formula, symmetry, theory, net moment [μB/atom]
cubic Cs2Mg2(SO4)3, "P2_13, #198", HSE, 0.0
LuPd2Au2, Cmmm, r²SCAN, 0.0
cubic Ba2BiHgO6, "Fm-3m, #225", r2SCAN+rVV10, 0.0
orthorhombic Bi2O2ICl, "Pmma, #51", r2SCAN+rVV10, 0.0